We ran r²SCAN+U+rVV10 on Na₄Mn₅O₁₀ [#12] and found that its calculated smallest direct band-gap energy Eg,dir is 1.69 eV.

When Cs2MoBr6 [Fm-3m] is calculated with r²SCAN+U, the calculated smallest direct band-gap energy Eg,dir is 1.13 eV.